- orthorhombic Si<sub>2</sub>P<sub>2</sub>O (Cmc2<sub>1</sub>, no. 36), +1% (001) biaxial strain: TPSS conduction-band effective mass 0.47 m₀
- Sc2CH2 (I-4m2): DFT-PBEsol conduction-band effective mass 2.04 m₀
- α-Si<sub>3</sub>N<sub>4</sub>, uniaxial [0001] strain of -1.5%: GLLB-SC conduction-band effective mass 0.42 m₀ [experimental value: Si3N4 (amorphous): electron mass 0.5 m_e (film, approximate value)]
- Ag2LiCl2Br (P3m1): GLLB-SC conduction-band effective mass 0.33 m₀